hexagonal La₂O₃, V_O–V_O complex, charge -2, spin 1, on the O site with 6 La at a mean 2.73 Å and the O site with 4 La at a mean 2.39 Å, about Cs symmetry, nucleus: La with 6 O at 2.35 to 2.77 Å, 3.74 Å from the atom with the most spin; PBEsol on HSE06 geometries; Voronoi atomic spin population ρ 0.097 electrons
dissociation of adsorbed Zn(C₂H₅)(acac) into adsorbed Zn(C₂H₅) and adsorbed acetylacetonate on the (111) surface of Cu, acac: acetylacetonate; RPBE//rev-vdW-DF2 (remark: the reactant is unbound in this method, so this means little); reaction barrier measured from the adsorbed reactant 0.24 eV
wurtzite ZnO (P6₃mc), Mg_Zn–V_Zn complex, charge 0, spin 1, about C1 symmetry, nucleus: Zn with 4 O at 1.93 to 2.01 Å, 3.97 Å from the atom with the most spin; PBEsol on HSE06 geometries (remark: the isotropic part lacks core polarization); isotropic part of the zinc-67 hyperfine coupling -7.27 MHz; Zn-67 anisotropic HFCC A_dip (A∥ = A_iso + 2A_dip) 1.07 MHz
gas-phase reaction SiCl(OH)3 → Si(OH)3 + Cl; ωB97M(2)//PBE0-D3(BJ); enthalpy of bond dissociation at 298 K 495.7 kJ/mol
Si₂H₆(a) + Cl(a) → SiH₃SiH₂(a) + HCl(a) on TaSi₂(101̄2) (Si-terminated); optB88-vdW//rev-vdW-DF2 (remark: not checked against measurements; an adsorbate has partly split); reaction energy with each species adsorbed separately 1.12 eV
Hf1 O4 Si1 (I4₁/amd), point defect Si_Hf, charge +1, spin 1/2, about C1 symmetry, nucleus: Hf with 8 O at 2.06 to 2.52 Å, 2.15 Å from the atom with the most spin; DD-PBE0 on HSE06 geometries (remark: a lower, rearranged state exists); Voronoi atomic spin population ρ -0.010 electrons
isolated neutral Se–Kr atom pair, lowest state found, head-on (180° c.m. scattering), c.m. energies; scalar-relativistic r2SCAN (remark: not checked against measurements); r_min at 1000 eV 0.616 Å; r_min at 3000 eV 0.431 Å
nickel silicide (NiSi) (Pnma), point defect Hᵢ, additional low-energy H_i geometry, neighbours Ni ×2 and Si ×2, nearest pristine-lattice Ni site at 1.58 Å; RPBE on rescaled r2SCAN geometries (remark: not checked against measurements); ZPE-uncorrected site energy measured from the r2SCAN-preferred hydrogen site (coordination of 3 Ni and 2 Si) 0.22 eV
NiCl₂(101̄4) surface with one added formula unit of NiCl₂, reaction Ni* + 2 Cl* + CO(g) → NiCl2(CO)(g) at the added Ni atom (originally bonded to 4 Cl), lateral cell area of 1.44 nm²; r2SCAN+rVV10 (remark: not checked against measurements; another spin state is close in energy); net reaction energy per atom removed 0.59 eV
OH-terminated α-Al₂O₃(0001) with a bridging-OH coverage of 15.3 per nm², reaction O-H* + HfI4 → O-HfI3* + HI (first ligand exchange), 1.37 nm² slab cell; r2SCAN+rVV10 (remark: not checked against measurements); E(separated products) − E(separated reactants) -1.51 eV; reaction energy ΔE, separated reactants → separated products, at the most favorable site found -2.09 eV; ΔE_rxn from the separated reactants to the adsorbed products, prior to desorption -1.93 eV; ΔE_des of the gaseous product 0.42 eV
amorphous oxide with a metal composition of In:Ga:Zn = 5:1:6, O atom (bonded to 1 In and 3 Zn at 1.93 to 2.10 Å), no defects, quench #1; HSE06 on r2SCAN geometries (remark: such values missed their lab check; a learned potential made the glass); ¹⁷O NMR quadrupolar coupling parameter C_Q 2.48 MHz
amorphous In-Ga-Zn oxide (In:Ga:Zn = 3:1:1), O atom (bonded to 3 In; 3.68 Å from the defect) at an O vacancy (charge +2; the missing O was bonded to 2 In and 1 Ga; nearest metals Ga at 1.9 Å, In at 2.2 Å, In at 2.2 Å, In at 3.4 Å and In at 3.8 Å); r2SCAN meta-GGA (remark: not checked against measurements; a learned potential made the glass; includes a lasting rearrangement of the glass; without the cell's charged background, about 0.2 eV higher per unit of positive charge; with the core hole its sign may differ); initial-state chemical shift of the O 1s binding energy from its mean in the defect-free film -0.02 eV; initial-state contribution to the O 1s binding energy shift, referenced to the same atom with no defect present 0.00 eV
amorphous InGaZnO4, O atom (neighbours Ga at 1.82 Å (which has 4 O), Ga at 1.86 Å (4 O), In at 2.23 Å (6 O); 2.54 Å from the defect) at an O vacancy holding one H (charge +1; as H on metal; the missing O was bonded to 1 In, 1 Ga and 2 Zn; nearest metals Ga at 2.0 Å, Zn at 2.2 Å, Zn at 2.4 Å, In at 3.0 Å and Ga at 3.1 Å); HSE06 on r2SCAN geometries (remark: such values missed their lab check; a learned potential made the glass); ¹⁷O NMR quadrupolar coupling parameter C_Q 5.40 MHz; asymmetry parameter of the nuclear quadrupole interaction 0.54
β-Si₃N₄, Ge_Si–Oᵢ complex, charge -1, spin 1/2, about C1 symmetry, nucleus: Ge with 4 N at 1.82 to 1.83 Å, part of the defect, 2.71 Å from the atom with the most spin; PBEsol on HSE06 geometries (remark: this charge is never the stable one); CQ(⁷³Ge) 10.3 MHz; Voronoi atomic spin population ρ -0.002 electrons
clean 2×1-reconstructed Si(001) surface, band of the Si-H stretch of SiH bonded to three Si (one mode per cell) at the reacting site after the step GeH4(g) → GeH3* + H* (at neighbouring atoms of two dimers in one row (bare Si and bare Ge)), lateral cell size 2.4 nm²; DFT (PBEsol) (remark: not checked against measurements; the product may have lower forms); surface-normal component of the infrared intensity per cell 14 km/mol
one arsenic atom incorporated substitutionally on the silicon sublattice of TiSi₂ (C54 phase) 0.5 Å below the Si/Ti-terminated (131) surface, indexed with a < b < c; RPBE on rescaled rev-vdW-DF2 geometries (remark: the same calculation in rev-vdW-DF2 missed its lab check on pure metals); E_form(As_Si) with respect to AsH₃(g) − 3/2 H₂(g) and solid Si -0.70 eV; impurity segregation energy, E(this site) − E(same site type 4.6 Å deep) -0.37 eV
a 3-layer stack of GaSe in AbbA BaaB AbbA stacking, sites lettered from the bottom, anions in capitals; HSE06-D3(BJ) on r2SCAN+rVV10 geometries (remark: not checked against measurements); electrostatic potential jump from the vacuum below to the vacuum above 0.0 mV; out-of-plane 2D polarization (positive upward) 0.000 pC/m
isolated neutral H–Ag atom pair, lowest-energy state found, with respect to the isolated atoms; scalar-relativistic PBE0 (remark: not checked against measurements); pair potential V(r) at r = 1.2 Å -0.211 eV; pair potential V(r) at r = 1.3 Å -1.274 eV
a-HfO₂ slab with 6.7 surface OH per nm², reaction O-H* + Hf(MeCp)2Me2 → O-Hf(MeCp)2Me* + CH4 (Hf(MeCp)2Me2 = dimethylbis(methylcyclopentadienyl)hafnium) at a full inhibitor layer of bis(dimethylamino)dimethylsilane (bound by SiMe2(NMe2)2 + H* → SiC4H12N* + C2H7N; 1.7 per nm²), less one molecule per cell,, 10 Pa gas pressure, 1.19 nm² cell; transition-state theory on optB88-vdW//r2SCAN+rVV10 (remark: not checked against measurements; one patch of a glass that a learned potential made; with estimated vibrations); Ea(from adsorbed state, 250 °C) in the Arrhenius rate law 0.98 eV; log10 k_fwd (k_fwd in s⁻¹, adsorbed reactant) at 250 °C 2.1; log10 kr (reverse reaction, kr in s⁻¹) at 250 °C -8.9; Ea,des of the gaseous product at 250 °C (Arrhenius) 0.24 eV; log10 of the desorption rate constant of the gaseous product in s⁻¹ at 250 °C 10.6; log10 of the reactive uptake coefficient at 250 °C -2.3
single indium solute atom on a substitutional site 4.4 Å below the (110) surface of molybdenum; RPBE on rescaled rev-vdW-DF2 geometries (remark: the same calculation in rev-vdW-DF2 missed its lab check on pure metals); E_form(In_Mo) with respect to InH₃(g) − 3/2 H₂(g) and solid Mo -0.61 eV
anatase (TiO₂), point defect Cu_Ti, charge -2, spin 1/2, about C2v symmetry, nucleus: Ti with 6 O at 1.86 to 2.01 Å, 3.71 Å from the atom with the most spin, mean of 2 alike; PBEsol on HSE06 geometries (remark: hardly checked against measurements for such a metal); ⁴⁷Ti isotropic hyperfine coupling constant -1.19 MHz; dipolar hyperfine constant T for ⁴⁷Ti (A∥ = a_iso + 2T) -0.62 MHz
polar Pca2₁ phase of Hf₀.₅Zr₀.₅O₂ with 6.25 cat.% Y and F on 3.12% of anion sites, fully relaxed, one Hf₁₅Zr₁₅Y₂O₆₂F₂ special quasirandom structure (SQS), single-domain, x_1 along the long axis and x_3 along P, with P referenced to fluorite; r2SCAN meta-GGA (remark: not checked against measurements); piezoelectric tensor element e33 -1.30 C/m2; piezoelectric tensor element e31 -1.76 C/m2; piezoelectric tensor element e32 -1.59 C/m2; piezoelectric tensor element e15 -0.29 C/m2; piezoelectric tensor element e24 0.66 C/m2
an As dangling bond (backed by two Ga and one In) with O in place of the As near the interface of Al2O3 on In0.5Ga0.5As(110), 0.6 Å into the In0.5Ga0.5As from interface 1, the upper (110) face of In0.5Ga0.5As against Al2O3; HSE06 hybrid DFT (remark: one site in one model; shallow levels aren't counted); charge state stable throughout the band gap of In₀.₅Ga₀.₅As 0.00 e
an intermediate of the gas-phase ligand exchange MoOF4 + Al(CH3)3 → MoO(CH3)F3 + Al(CH3)2F, singlet, with both the old and the new bonds; ωB97X-V; Hirshfeld fragment charge (first reactant) 0.04 e
a-In-Ga-O (cation ratio In:Ga = 1:5), In atom (neighbours O at 2.08, 2.10, 2.15, 2.23 and 2.25 Å; nearest metal Ga at 3.08 Å; 3.14 Å from the defect) at interstitial H (charge 0; as H on metal; nearest metals Ga at 2.2 Å, Ga at 2.9 Å, In at 3.1 Å, Ga at 3.3 Å and Ga at 3.3 Å); HSE06 on r2SCAN geometries (remark: a learned potential made the glass; the structure isn't a minimum in HSE06; this form is never the stable one in HSE06); s-channel spin population in the atom's projector augmented-wave sphere -0.001 electrons; p-orbital spin population in the atom's PAW sphere -0.001 electrons; local d spin magnetization in the PAW sphere 0.000 electrons
amorphous SiO2 with 4.1 OH per nm², reaction O-H* + Hf(OtBu)4 → O-Hf(OtBu)3* + tBuOH (Hf(OtBu)4 = tetrakis(tert-butoxo)hafnium) at a full inhibitor layer of trimethoxy(propyl)silane (bound by Si(nPr)(OMe)3 + H* → SiC5H13O2* + CH4O; 2.8 per nm²), less one molecule per cell,, 1.45 nm² cell; r2SCAN+rVV10 (remark: not checked against measurements; one patch of a glass that a learned potential made; the slab has a lower form); transition-state energy relative to the separated reactants 0.52 eV; reaction energy with the products still adsorbed, referenced to the separated reactants 0.23 eV; E(separated products) − E(separated reactants) 0.39 eV
clean (100)-oriented TiN surface, reacted SiCl4 (split into Cl3Si (on Ti) and Cl (on Ti)), adsorption density 0.86 nm⁻²; r2SCAN on r2SCAN+rVV10 geometries (remark: other products may be lower); electron work function (EWF) with adsorbate 4.42 eV
the gas-phase addition MoO2(acac)2 + NH3 → MoO(acac)2(NH2)(OH), acac: acetylacetonate; ωB97M-V//ωB97X-D3(BJ) (remark: not checked against measurements); heat of reaction ΔH at 298 K 68.9 kJ/mol; ΔrG(100 °C, 1 bar) 127.1 kJ/mol; ΔrG(200 °C, 1 bar) 142.2 kJ/mol; ΔrG(300 °C, 1 bar) 156.9 kJ/mol; ΔrG(400 °C, 1 bar) 171.3 kJ/mol
Rh(ads) on Rh(211) (Si precoverage: 23.4 atoms per nm²), simulation cell of 1.07 nm² in the surface plane; optB88-vdW//rev-vdW-DF2 (remark: the same calculation in rev-vdW-DF2 missed its lab check on clean surfaces; the surface itself rearranges; the layer rearranges into a lower form than its reference; an adsorbed state may be short-lived; the layer has a lower arrangement that the search missed); formation energy against Rh(s) -1.33 eV; coverage-induced change in adsorption energy from the clean surface (positive if weaker) -1.71 eV
nickel copper antimonide (NiCuSb₂) (P3̄m1), after r2SCAN structural relaxation; LAK + Boltzmann transport with a constant mean free path (remark: not checked against measurements); relative resistivity change in a transverse magnetic field (orbital effect, averaged over three axes, B times mean free path of 100 T nm) 1.1 %; relative resistivity change in a transverse magnetic field (orbital effect, averaged over three axes, B times mean free path of 1000 T nm) 32 %; longitudinal orbital magnetoresistance Δρ/ρ at Bℓ = 100 T nm, averaged over three axes 0.70 %; longitudinal orbital magnetoresistance Δρ/ρ at Bℓ = 1000 T nm, averaged over three axes 20 %
B segregated at the Σ5 (210)[001] symmetric tilt grain boundary in bcc W, 0.90 nm² per solute atom; DFT (PBEsol) (remark: the same calculation in r2SCAN missed its lab check); solute trapping energy at the most stable trap site relative to an interstitial site in bulk W, negative if trapped -4.16 eV
ruthenium thermal ALD on the Ru(0001) surface by alternating RuOF₄ and CO pulses, doses: 10 Pa for 2 s then 100 Pa for 10 s, with 5 s purges; a mean-field microkinetic model on optB88-vdW//rev-vdW-DF2 (worse than guessing on published processes) (remark: this model missed its lab check; self-limited growth); net number of Ru atoms deposited per unit area per cycle at 400 °C 0.71 atoms/nm²